Calculated properties

r2SCAN+rVV10 run on Mg2PdGeO6 (space group R3) finished: cell volume per atom = 10.0 Å³/atom
r2SCAN+rVV10 run on NiSeO3 (space group Pnma) finished: cell volume per atom = 10.7 Å³/atom